Computed values

r²SCAN run on Al12Mn in Im-3, No. 204, Ga_Al, substituted fraction x = 1/24 finished: density of states within about 0.4 eV of the Fermi level = 0.285 states/eV per atom
HSE run on PbAgNa2Cl6 in R3, No. 146, F_Cl (site 2 of 2), substituted fraction x = 1/24 (remark: doubtful: the cells may differ in a second way, such as a distortion that only some of them made, so their differences needn't come from the stated change) finished: density of states within about 0.4 eV of the Fermi level = 0.167 states/eV per atom
r²SCAN run on SnCo2Mn in Fm-3m, No. 225, Cu_Mn, substituted fraction x = 1/8 finished: density of states within about 0.4 eV of the Fermi level = 0.525 states/eV per atom, spin polarisation near the Fermi level = -9.89 %, net spin moment of the cell = 40.1 μB, largest spin moment on one atom = 3.521 μB
HSE run on Zn2Al7 in P-31m (remark: doubtful) finished: density of states within about 0.4 eV of the Fermi level = 0.291 states/eV per atom
LDA run on Zr3Sb4 in I4/mmm, No. 139 finished: density of states within about 0.4 eV of the Fermi level = 0.558 states/eV per atom
LDA run on luzonite (Cu3AsS4), Si_As, substituted fraction x = 1/4 finished: density of states within about 0.4 eV of the Fermi level = 0.328 states/eV per atom
GGA-PBEsol run on SrRh2As2 in P21/c finished: density of states within about 0.4 eV of the Fermi level = 0.433 states/eV per atom, shear modulus (Hill average) = 37.72 GPa, Young's modulus (Hill average) = 97.67 GPa, Poisson's ratio (Hill average) = 0.295, longitudinal speed of sound in a polycrystal = 4.140 km/s, transverse speed of sound in a polycrystal = 2.233 km/s
rev-vdW-DF2 run on W3NbSe8 in Pmm2, No. 25, Cl_Se (site 2 of 4), substituted fraction x = 1/16 finished: density of states within about 0.4 eV of the Fermi level = 0.323 states/eV per atom